Calculated properties

1. monoclinic Sc₂VSi₂ [C2/m, no. 12]: DFT-PBE net magnetic moment 0.00 μB per atom